According to r2SCAN+rVV10, C10H12N2O10S2Zn (No. 14) has a principal component of the electric field gradient at the nitrogen site of -3.15 ×10²¹ V/m², a η_Q(N) of 0.80, an absolute value of eQV_zz/h at the nitrogen nucleus of 1.56 MHz, a max. NQR freq. (N) of 1.48 MHz, a principal component of the electric field gradient at the zinc site of 3.35 ×10²¹ V/m² and a η_Q(Zn) of 0.31.
At the r2SCAN level, NiRhCu (P21/m) shows a principal component of the electric field gradient at the copper site of -0.95 ×10²¹ V/m², a η_Q(Cu) of 0.00, an absolute value of eQV_zz/h at the copper nucleus of 5.03 MHz and a max. NQR freq. (Cu) of 2.51 MHz.